Computed values

Crystal, System, Method, Remark, Shortest bond length Al-N [Å], Longest bond length Al-N [Å], Bond length Al-Al (to the adsorbate) [Å]
"bare, unpassivated (101̄0) AlN", "surface Al atom (bonded to 4 N, and to Al of the adsorbate; 1.1 Å below the adsorbate-free surface's top heavy atom) beside intact adsorbed AlCl3, coverage 1.08 × 10¹⁴ cm⁻²", r²SCAN+rVV10, "at best metastable, as a reacted form is lower", 1.80, 1.88, 2.44